DFT results

According to AM05, an Au substitutional on Pt (4-fold site) in tetragonal Ca2Pt3PdAl4 (P-4m2) (on 1 of 12 sublattice sites) has a density of states within about 0.4 eV of the Fermi level of 0.495 states/eV per atom.

According to r²SCAN, a Ni substitutional on Ir in rhombohedral BaIr2RhGa4 (R-3m) (on 1 of 8 sublattice sites) has a density of states within about 0.4 eV of the Fermi level of 0.408 states/eV per atom.